First-principles data

* clean (0001) surface of ruthenium in comparison with amorphous SiO2 bearing 4.1 OH per square nanometer, initial uptake of bis(ethylcyclopentadienyl)ruthenium after the inhibitor hexamethyldisilazane (100 Pa; a layer with a one-molecule gap in each cell wherever it stays), precursor gas at 10 Pa: transition-state theory on rev-vdW-DF2//r2SCAN+rVV10 (no better than guessing on published processes) (remark: this method missed its lab check on sticking probabilities; first steps on ideal surfaces, not a film's selectivity; one patch of a glass that a learned potential made; the reference surface relaxed to a lower form; the slab has a lower form; this approach missed its lab check on selectivity; uptake on Ru(0001) may be too high; uptake on SiO2 may be too high) lg of the substrate-to-substrate uptake rate ratio, Ru(0001) divided by SiO2, T = 150 °C 28.0, lg of the substrate-to-substrate uptake rate ratio, Ru(0001) divided by SiO2, T = 250 °C 24.0